Formula & Symmetry & Theory & Remark & Result \\
\hline
yttrium nickel sulfide (Y4NiS3) & #166 & r2SCAN & - & density 4.92 g/cm³; energy above competing phases 59 meV/atom; cohesive energy 5.50 eV/atom; states at Fermi level 0.51 per eV per atom \\
terbium telluride (Tb2Te3) & #70 & HSE06 & 4f moments left out & net moment 0.00 μB per atom \\